Simulation summary

[PBEsol ΔSCF on r2SCAN+rVV10 geometries] hydroxylated monoclinic HfO2(001), with 7.6 bridging OH per nm², Hf atom (in C9H24HfN3; bonded to 3 N, and to 3 O of the surface) of the adsorbed product of the step O-H* + Hf(NEtMe)4 → O-Hf(NEtMe)3* + HNEtMe, coverage 0.95 per nm² (remark: its lab check passed, but had no case like this; the product may have lower forms; less sure for a transition metal in a compound): Hf 4f7/2 binding energy shift relative to the substrate peak = -0.72 eV